compound & symmetry & case & functional & remark & E$_{form}$ [eV] \\
\hline
trigonal Sc$_{6}$WSb$_{2}$ & P31m & V$_{Sc}^{0}$ defect (11-fold site), vs. pure elements, 27 atoms/cell & AM05 & doubtful: it includes the strain energy of another functional's geometry & 2.9 \\
monoclinic Sn$_{5}$HgSe$_{6}$ & C2/m & V$_{Se}^{0}$ defect (site 1 of 2), vs. pure elements, 36 atoms/cell & GAM & doubtful: it includes the strain energy of another functional's geometry & -0.3 \\
tetragonal Ba$_{2}$AgZn$_{3}$In$_{4}$ & P$\bar{4}$m2 & H$_{i}^{0}$ defect, vs. pure elements, 30 atoms/cell & r2SCAN & - & 0.0 \\
InGa4AlSb6 & Pm & neutral Sb-on-Ga antisite (site 2 of 4), 24-atom cell, from the pure elements & MACE-MPA-0 (machine-learned potential) & - & 1.0 \\
monoclinic Li$_{2}$MnF$_{5}$ & C2/c & V$_{F}^{0}$ defect (next to 3 Li and 1 Mn), vs. pure elements, 32 atoms/cell & r2SCAN & - & 3.9 \\
orthorhombic Ti$_{3}$SnC & Cmcm & Sn$_{C}^{0}$ defect, vs. pure elements, 30 atoms/cell & HSE06 & doubtful: it includes the strain energy of another functional's geometry & 6.5 \\
trigonal Y$_{3}$AgIn$_{5}$ & P31m & In$_{Y}^{0}$ defect, vs. pure elements, 27 atoms/cell & r2SCAN & - & 2.1 \\
tetragonal Nb$_{2}$MoGa$_{2}$ & P4/mbm & Nb$_{Ga}^{0}$ defect, vs. pure elements, 30 atoms/cell & r2SCAN & - & 3.4 \\